Calculated properties

formula  symmetry  case  functional  remark  result
W  Im-3m  randomly placed I atoms on W sites, 3.0 per 100 lattice sites  GGA-PBEsol  -  Fermi-level DOS per atom 0.46 states/(eV atom)
V_Si near the SiO2/Si0.5Ge0.5(001) interface (Si0.5Ge0.5 pseudomorphic to Si)  -  d_int = 7.9 Å in Si0.5Ge0.5 (interface #1), 1NN shell: 2 Ge, 2 Si  HISS  one site in one model; shallow levels aren't counted  equilibrium charge state with EF = E_VBM of Si0.5Ge0.5 0.00 e; favored charge state under n-type-limit conditions, EF = EC of Si0.5Ge0.5 -2 e
initially unpassivated rhodium (111) surface with fluorine adsorbed to an areal density of 8.0 atoms/nm²  -  reaction HF(g) → F(surface) + 1/2 H2(g), 0.75 nm² supercell  r2SCAN+rVV10  this method missed its lab check; r2SCAN+rVV10's magnetism here may be an artefact  average reaction energy from zero to this coverage 0.09 eV
interstitial O near the interface of amorphous HfO2 on amorphous InGa3Zn2O8  -  1.0 Å into the amorphous InGa3Zn2O8 from interface 2, bonded to 1 Hf + 1 In + 2 O at charge +2, bonded to 2 Hf + 1 In at charge -2  TASK  one site in one model; the defect moves or rebonds away from this site; not converged with the cell's size; the same calculation in HSE06 missed its lab check  disproportionation energy U_eff for 2 D^q → D^(q+1) + D^(q−1), q = -1 -1.40 eV
I-adsorbed InP(110) (θ = 5.4 I/nm², initially adsorbate-free surface)  -  removal of one surface atom as InI(g), 1.47 nm² supercell  rev-vdW-DF2//r2SCAN+rVV10  not checked against measurements; a rebuilt layer, which a real surface needn't reach; an upper bound  ΔE_removal at the most favorable site found, with any ligands drawn from the surface 1.98 eV
O-site Cl dopant in low-density a-InGaZnO4 (4.75 g/cc)  -  -  HISS  a learned potential made the glass; not checked against measurements; the sites that gave a value needn't be typical  standard deviation over sites of the Fermi level, counted upwards from the conduction band minimum, at which the ion takes two electrons and parts into a neutral O vacancy and a distant ion (charge +1) 0.19 eV
Ag substituting for Al at the (112)[1-10] symmetric tilt grain boundary in θ-CuAl2  -  1.21 solute atoms per nm²  PBEsol + Landauer transport  the same calculation in r2SCAN missed its lab check on pure metals' clean boundaries; may include another fault beside the boundary; a lower structure may exist; may not be converged  change in specific resistance relative to the clean grain boundary 0.015 fΩ m²; areal resistance 0.531 fΩ m²; average probability of electron reflection 35.3 %; areal Landauer conductance 0.6646 ×10¹⁵ S/m²
free-standing (001) slab of antipolar orthorhombic (Pbca) HfO2 with 6 cation layers  -  ε∥ = -3% (biaxial), both faces clean, (hkl) in the 10.0 × 5.2 × 5.0 Å setting  r2SCAN on r2SCAN+rVV10 geometries  not checked against measurements; it may have no barrier to the lower form; only metastable  surface energy σ (mean of both faces, relative to the equally strained crystal) 2.0 J/m²; E − E_bulk(monoclinic P21/c, unstrained) 660.1 meV per cation; magnitude of the vacuum-level offset between the two faces 0.00 eV
Al3Li  Pm-3m  carbon–vacancy defect pair (C_i–V_Al), in a hole beside the vacant site  GGA-PBEsol  not checked against measurements  formation energy relative to the most stable C site in the extreme Al-rich limit, where a native defect has zero formation energy 0.85 eV; formation energy relative to the most stable C site in the extreme Li-rich limit, where a native defect has zero formation energy 0.73 eV; formation energy relative to the most stable C site, at the midpoint of the chemical potential range 0.79 eV
reaction Ru(chd)(CO)3* → Ru(chd)(CO)2* + CO* on Ru(10-15) precovered with 5.9 O per nm²  -  1.69 nm² cell, chd: 1,3-cyclohexadiene  optB88-vdW//rev-vdW-DF2  the same calculation in rev-vdW-DF2 missed its lab check on clean surfaces' barriers; the layer rearranges into a higher form than its reference, and a lower one may exist; the search may have missed a lower arrangement of the layer  Ea,app (from the gas-phase reactant) -2.52 eV
amorphous Na2Si2O5  -  reaction Na-O + H2 → Na-H + H-O of one molecule with one Na-O bond, at one 2.23 Å bond picked as typical, with the attacked Na bonded to 5 O, and the leaving O to 1 Si and 3 Na at angles of 97°, 97° and 134° to the bond, at the transition state  r2SCAN+rVV10  a learned potential made the glass; other bonds change too; the attacked bond doesn't fully break  imaginary-mode wavenumber with the rest of the host held rigid 251 cm-1; d(Na–O) between the attacked and leaving atoms 2.83 angstrom; distance between the attacked Na and the attacking H of the molecule 2.10 angstrom; distance between the molecule's attacking and transferred hydrogen atoms 2.48 angstrom; leaving O–transferred H separation 0.97 angstrom
W(NtBu)2(NMe2)2 adsorbed on fluorinated rutile TiO2(110), with 5.2 terminal F and 5.2 bridging F per nm²  -  coverage 0.65 per nm², intact  HSE06-D3//r2SCAN+rVV10  not checked against measurements; its spin isn't that in which it was relaxed; the program warned about an electronic state; the gap nearly closes, so it's sensitive to the cell and method; depends on the slab's thickness; the surface is metastable, as it has a lower form  E_ads (negative for stable adsorption) -0.90 eV
aqueous cleavage of the Hf-O bond of Hf(OH)3-OY(OH)2(H2O) (a cluster model of doped or mixed HfO2) by F⁻  -  3 additional explicit H₂O, etchant at 1 mol L⁻¹, path starting with binding of the new group at the metal center  ωB97M-V/C-PCM//B3LYP-D4  this method missed its lab check; includes the metal's uptake of water; the metal may hold too few waters; forms with a further bridge, which can be much lower, were left out  Gibbs energy change ΔG for forming the prereaction complex from the separated reactants at 25 °C -132.5 kJ mol⁻¹; G_rel of the 1st TS (forming Hf–F bond, 25 °C, zero at separated reactants) -101.7 kJ mol⁻¹; ΔG(INT) relative to isolated reactants (bond unbroken, new metal-bound group other than H₂O, T = 25 °C) -169.4 kJ mol⁻¹; G(TS2) − G(separated reactants) for the Hf–O bond-breaking step at 25 °C -119.3 kJ mol⁻¹; relative free energy of the product complex (PC) at 25 °C, with the sum of the isolated reactants set to zero -146.6 kJ mol⁻¹
reaction H2* + F* → HF* + H* on Mo(321) precovered with 10.8 F per nm²  -  supercell area of 1.11 nm²  optB88-vdW//rev-vdW-DF2  the same calculation in rev-vdW-DF2 missed its lab check on clean surfaces' barriers; it binds differently on the clean surface  ΔETS relative to the clean surface (gas-phase reference for both) 1.18 eV
an As dangling bond (backed by two Ga and one In) near the interface of Al2O3 on In0.5Ga0.5As(110)  -  1.0 Å into the In0.5Ga0.5As from interface 1, the upper (110) face of In0.5Ga0.5As against Al2O3, total charge 0, reaction: As• + NH3 → As-NH2 + H  r2SCAN+rVV10 + transition-state theory with a kT/h prefactor  one path at one site in one model; the released atom ends up bonded, not free; an end point may not be fully relaxed; more than one step, with one saddle converged; not checked against measurements  log10 of the ZPE-corrected reverse rate constant in s⁻¹ at 125 °C 4.0; log10 of the ZPE-corrected reverse rate constant in s⁻¹ at 400 °C 7.8
fcc Cu Σ9 (221)[1-10] symmetric tilt GB  -  tension normal to the boundary at 0 K, lateral lattice fixed, 80-site bicrystal, minimum width 5.1 Å, boundary spacing 12 Å, 450 eV cutoff  RPBE  not checked against measurements; usually a few % past an instability  theoretical strength σth (maximum normal stress in tension) 11.9 GPa